DFT results

vdW-DF3-opt1 run on Ca₂Y₂AgAuSe₂Te₄ (Amm2, no. 38) finished: mean atomic volume = 26.4 A^3/atom
optPBE-vdW run on HfIr₂Cu (P4/mmm, no. 123) finished: Debye temperature from elastic wave velocities = 323.8 K
PET-OMat-S (machine-learned potential) run on V6Ga2C (Immm) (remark: doubtful: the cell is unstable against strain in DFT) finished: G_VRH = 76.89 GPa, Hill Young's modulus EH = 202.5 GPa, Poisson's ratio (Voigt–Reuss–Hill average) = 0.317, longitudinal wave speed cL in a polycrystal = 6.637 km/s, polycrystalline shear wave velocity = 3.438 km/s, Debye temperature from elastic wave velocities = 487.7 K
PET-OMat-S (machine-learned potential) run on BaZn₄GeSi₂ (P4/mmm, no. 123) finished: mean atomic volume = 20.0 A^3/atom
DFT (PBEsol) run on CdHg₃Te₄ (I4̄2m, no. 121) finished: heat of formation = -0.20 eV per atom
LAK run on B2NP (P-4m2) finished: mean atomic volume = 8.7 A^3/atom
PET-OMat-S (machine-learned potential) run on LuScB₂O₆ (R3̄, no. 148), uniaxially strained by -1% along [0001] finished: softest optical mode frequency at q = 0 (negative if unstable) = 137.9 1/cm
r²SCAN+SOC run on BaAg2Si2 (I4/mmm) finished: heat of formation = -0.27 eV per atom
LAK run on MgLu3O (Pm-3m), on the lattice of MgLa3O finished: electronic density of states near the Fermi level (within about 0.2 eV) = 0.712 states/eV per atom
PET-MAD-S 1.6 (machine-learned potential) run on RbK₂NaCl₄ (P2/m, no. 10) finished: G_VRH = 11.70 GPa, Hill Young's modulus EH = 29.34 GPa, Poisson's ratio (Voigt–Reuss–Hill average) = 0.253, longitudinal wave speed cL in a polycrystal = 3.957 km/s, polycrystalline shear wave velocity = 2.274 km/s, Debye temperature from elastic wave velocities = 241.7 K
mTASK run on Zn₂SnGeP₄ (I4̄, no. 82) finished: calculated VBM–CBM gap = 2.01 eV
r2SCAN meta-GGA run on AgC₂Se₂O₆F₆ (P1̄, no. 2) (remark: doubtful: it includes the strain energy of another functional's geometry) finished: heat of formation = -0.99 eV per atom
HSE06 hybrid DFT run on Ba2PdPtH8 (C2/m) finished: calculated VBM–CBM gap = 2.97 eV
PET-OMat-S (machine-learned potential) run on Ba₃Cr₂S₆ (I4/mmm, no. 139) finished: G_VRH = 22.18 GPa, Hill Young's modulus EH = 58.01 GPa, C11 = 84.70 GPa, C12 = 48.46 GPa, C13 = 26.36 GPa, C33 = 83.51 GPa
PBEsol+SOC run on In₂Al₂AsBi₃ (P3m1, no. 156) finished: softest optical mode frequency at q = 0 (negative if unstable) = 20.67 1/cm
DFT (PBEsol) run on Pb₂SeTe (Pmm2, no. 25), uniaxially strained by +1.6% along [010] (remark: without LO-TO splitting) finished: highest-frequency Γ mode without LO–TO splitting = 84 1/cm